First-principles data

Task: estimate the DFT-PBEsol result for the band of the Si-O stretch of OH bonded to Mo and Si (mixed with the Si-O stretch of OH bonded to Si; one mode per cell) at the reacting site before the step O-H* + O-MoOCl3* → (O)2MoOCl2* + HCl (earlier: MoOCl4 binds at O-H and loses Cl as HCl) on amorphous SiO₂ surface model (OH coverage = 4.1 nm⁻²) (1.5 nm² cell) (remark: one small patch, and a learned potential made the glass).
Answer: mean length of the stretching bonds 1.657 Å